Simulation summary

Task: estimate the DFT-r2SCAN result for LiAcPuO6 (space group No. 149).
Answer: formation energy -2.53 eV/atom

Task: estimate the DFT-r2SCAN result for Ti4FeRu5 (space group No. 123).
Answer: states at the Fermi level per eV per atom of its element (Ti 3d) 0.22, states at the Fermi level per eV per atom of its element (Fe 3d) 0.17 and states at the Fermi level per eV per atom of its element (Ru 4d) 0.18

Task: estimate the DFT-HSE06 result for CsRe3O6F10 (space group P-1).
Answer: computed band gap 4.98 eV

Q: What does DFT-r2SCAN give for BaTeO4 (space group Pbcn)?
A: The distance to the next valence band is 0.00 eV.

Q: What does r2SCAN+rVV10 give for CuTeSe2 (space group No. 8)?
A: The states at the Fermi level is 0.28 per eV per atom.

Q: What does r2SCAN+U give for Cs2PuBr2Cl4 (space group No. 139)?
A: The quadrupole coupling size (Br) is 71.4 MHz, the highest NQR line (Br) is 35.8 MHz, the field gradient Vzz (Cl) is 3.92 ×10²¹ V/m², the field gradient's asymmetry (Cl) is 0.11, the quadrupole coupling size (Cl) is 7.74 MHz and the highest NQR line (Cl) is 3.88 MHz.

Q: What does r2SCAN+rVV10 shifted to the HSE06 gap give for RbYZnCl6 (space group No. 163)?
A: The refractive index at long wavelengths is 1.67, the electronic permittivity is 2.79, the refractive index at 589 nm is 1.70, the birefringence at long wavelengths is 0.020, the birefringence at 589 nm is 0.022 and the Abbe number is 41.

Task: estimate the r2SCAN+rVV10 result for RbScSe4 (space group P4/nbm).
Answer: formation energy -1.23 eV/atom

Q: What does DFT-r2SCAN give for Ba2Pd6AgB (space group R-3m)?
A: The states at the Fermi level is 0.22 per eV per atom.

Task: estimate the DFT-r2SCAN result for CeV2Al20 (space group Fd-3m).
Answer: formation energy -0.24 eV/atom

Task: estimate the DFT-r2SCAN result for Ru2InP (space group No. 59).
Answer: electrons per atom (filled shells, P 3p) 3.2 and band centre from the Fermi level (filled shells, P 3p) -5.58 eV

Q: What does DFT-HSE06 give for Li2AgZnF8 (space group Cmmm)?
A: The sizes of the largest moments within atomic spheres (Ag) is 0.38 μB and the sizes of the largest moments within atomic spheres (F) is 0.16 μB.